Computed values

crystal & space group & theory & result \\
\hline
NiAsTe$_4$ & P2/m & r2SCAN+rVV10 & elastic constant C$_{11}$ 41.6 GPa; elastic constant C$_{12}$ 27.8 GPa; elastic constant C$_{13}$ 26.6 GPa; elastic constant C$_{22}$ 77.7 GPa; elastic constant C$_{23}$ 39.9 GPa; elastic constant C$_{33}$ 67.2 GPa \\
Li$_2$Tl$_2$PuS$_4$ & C2/m & r²SCAN & Pu magnetic moment 4.06 μ_B \\
Ni5PdPt6 & Immm & r²SCAN & computed SOC-corrected band gap 0.00 eV \\
La$_4$SbAsTe$_2$ & P2/m & r2SCAN+rVV10 & average volume per atom 33.0 Å³ per atom \\
Sr$_3$PdAs$_4$ & Immm & r2SCAN+rVV10 & average Bader volume per Sr atom 20.3 Å3; average Bader volume per Pd atom 24.9 Å3; average Bader volume per As atom 32.3 Å3 \\
Ba2InCrTe5 & Cmc21 & r2SCAN+rVV10 & average QTAIM charge of Ba 1.40 e; average QTAIM charge of In 0.78 e; average QTAIM charge of Cr 1.07 e; average QTAIM charge of Te -0.93 e \\
Sr$_3$OsN$_3$ & P6$_3$/m & r²SCAN & net magnetization 0.00 μB per atom \\
ZrTi$_6$Pb$_4$ & R$\bar{3}$m & r²SCAN & 6p orbital population per Pb atom (occupied states) 3.1; mean energy of the filled lead 6p states measured from the Fermi level -2.85 eV \\
SrAg2In2 & Pnma & r²SCAN & formation energy from the elements -0.35 eV atom⁻¹ \\
Sc$_2$HfAl$_3$ & Imma & r²SCAN & net magnetization 0.13 μB per atom \\
Eu$_3$Y(PO$_4$)$_4$ & Cm & r²SCAN & hole effective mass along a direction 6° from [10$\bar{1}$] 18 m₀; hole effective mass along a direction 6° from [101] 38 m₀ \\
Ba$_2$SrPt$_2$ & P4/mbm & r²SCAN & computed E$_g$ 0.00 eV \\